First-principles data

AM05 gives a L12 FePd$_3$(3 1 1) slab (4.6 Å film) (remark: doubtful: it includes the strain energy of another functional's geometry) a surface energy γ of 2.03 J m-2.
PBEsol gives Ir2Rh (P-3m1) a density of states N(E) averaged over approximately E$_F$ ± 0.2 eV of 0.992 states/eV per atom and an average v$_F$ of 6.283 10⁵ m/s.
r2SCAN predicts that a Zr$_6$CuAs$_2$(10-10) slab (P-62m) (19.2 Å film) has an average nearest-neighbor distance ⟨d$_{NN}$⟩ of 2.740 Å, an extent of the slab's atomic coordinates along the surface normal of 17.61 Å and a separation of the closest pair of atoms of 2.593 Å.
HSE06 gives MgHfAs2 (R-3m) a density of states N(E) averaged over approximately E$_F$ ± 0.2 eV of 0.115 states/eV per atom.
WC predicts that a neutral Nb-on-Ta antisite (next to 8 Ta) in TiTa5Nb2 (I4/mmm) (32-atom cell) has a density of states N(E) averaged over approximately E$_F$ ± 0.4 eV of 1.436 states/eV per atom.
LDA gives a neutral Li vacancy (site 1 of 2) in Li3IrO4 (P-1) (32-atom cell) (remark: doubtful: the moment doesn't fit the electron count, so bands are partly filled on this k-mesh) a net magnetic moment of the simulation cell (spin only) of 0.517 μ_B and a highest spin moment of any atom of 0.810 μ_B.
PBEsol predicts that Ba$_2$PbF$_6$ (Immm) has a formation energy per atom of -3.38 eV atom⁻¹.
r2SCAN+D3(BJ) predicts that strontium substituting for sodium in Na$_2$H$_6$PtO$_6$ (P-3) (16.7% Sr) has an a-axis length of 5.851 Å, a lattice constant c of 4.555 Å, a ⟨d⟩ from the doped site to its 6 NNs of 2.459 Å and a relative change in mean atomic volume of 3.469 %.
PBEsol predicts that a CaPtAs(11-20) slab (P-6m2) (6.3 Å film) has a surface energy γ of 1.21 J m-2.
OFR2 predicts that a neutral Pd vacancy in La3Pd (Cmcm) (24-atom cell, Pd-rich) (remark: doubtful: it includes the strain energy of another functional's geometry) has a formation enthalpy of 2.02 eV.
WC predicts that a ScIrGa$_2$(0 0 1) slab (P2$_1$/m) (4.8 Å film) has a workfunction of 4.03 eV.
r2SCAN predicts that copper substituting for zinc in Zn$_2$Sn$_2$PSb$_3$ (C2) (1 in 8) has an a-axis length of 13.71 Å, a b of 6.125 Å, a lattice constant c of 6.103 Å, a ⟨d⟩ from the doped site to its 4 NNs of 2.483 Å and a relative change in mean atomic volume of -1.009 %.
SevenNet-0+D3(BJ) (machine-learned potential) predicts that cadmium substituting for zinc in Ba$_2$ZnO$_2$Cl$_2$ (C2/m) (1 in 6) has a substitution energy of 0.76 eV.
HISS gives Zr$_3$Co$_4$Ge$_4$ (Immm) a theoretical band gap of 0.00 eV.
HSE06 predicts that the (001) surface of EuH2 (Pnma) (6.9 Å film) has a magnetic moment per atom of 2.33 μB per atom.
r2SCAN predicts that the (001) surface of Cs2PbCl2Br2 (I4/mmm) (8.9 Å film) has a CBM depth below vacuum of 2.32 eV.
r2SCAN predicts that O substituting for C in MgScZr2C (P4/mmm) (1 in 6) has a density of states N(E) averaged over approximately E$_F$ ± 0.4 eV of 0.531 states/eV per atom.
r2SCAN gives sodium substituting for zinc in LiNbO3-type zinc metatitanate (1 in 8) a substitution energy of 1.41 eV.
r2SCAN gives the (100) surface of La2Ni2Sn (P4/mbm) (7.5 Å film) an average nearest-neighbor distance ⟨d$_{NN}$⟩ of 2.578 Å, an extent of the slab's atomic coordinates along the surface normal of 6.535 Å and a separation of the closest pair of atoms of 2.383 Å.
PBEsol gives a neutral Ni vacancy in Ti3Pt2NiSi3 (P3m1) (36-atom cell, from the pure elements) a formation enthalpy of 2.57 eV.
SG4 gives the (010) surface of AgCuNiSn (Ama2) (8.9 Å film) a workfunction of 4.30 eV.
PET-OMat-S (machine-learned potential) predicts that Fe$_8$Co$_5$Ni$_3$ (P4mm) has a formation energy per atom of -0.01 eV atom⁻¹.
r2SCAN predicts that CsLiCdTe$_2$ (I-4m2) has a theoretical smallest direct gap of 2.061 eV.
RS-DDH gives hydrogen substituting for oxygen (site 3 of 6) in delta′-strontium metasilicate (1 in 24) a theoretical HOMO-LUMO energy gap ΔE$_{HL}$ of 4.203 eV, a net magnetic moment of the simulation cell (spin only) of 1 μ_B and a highest spin moment of any atom of 0.204 μ_B.
optPBE-vdW predicts that tantalum substituting for tungsten in Nb$_2$WTiSi$_4$ (Pmm2) (1 in 4) has a density of states N(E) averaged over approximately E$_F$ ± 0.4 eV of 0.525 states/eV per atom.
r2SCAN predicts that a neutral vacancy on the platinum sublattice (next to 4 Ag and 8 Pt) in Pt$_3$Ag$_5$ (P4/mmm) (32-atom cell, Pt-rich) (remark: doubtful) has a formation enthalpy of 0.82 eV.
OFR2 predicts that a thin film exposing the (001) face of Ni$_2$AuCu$_8$ (about 11 Å thick (on the ordered crystal's own axes), with Pt for the outermost Cu) has a workfunction of 4.86 eV.
HSE06 gives a LaScSe$_2$(11-20) slab (R-3m) (7.9 Å film) a density of states N(E) averaged over approximately E$_F$ ± 0.2 eV of 0.491 states/eV per atom.
HSE03 gives a SrMgPtGa$_2$(1 0 0) slab (Imm2) (4.4 Å film) a theoretical band gap of 0.00 eV.
HSE06 gives palladium substituting for gold (site 2 of 3) in Y$_2$Au$_4$ZnGa$_3$ (C222) (1 in 12) a substitution energy of -0.74 eV.
SevenNet-l3i5 (machine-learned potential) predicts that the (100) surface of Sr2SiO4 (P21/m) (10.4 Å film) has a surface energy γ of 0.65 J m-2.
HSE06 predicts that Ba$_2$SrCaSe$_3$S (Pm) has an atomic volume of 31.5 Å^3/atom.